We ran r2SCAN on HfZr2W6 in I41/amd and found that its calculated band gap is 0.00 eV.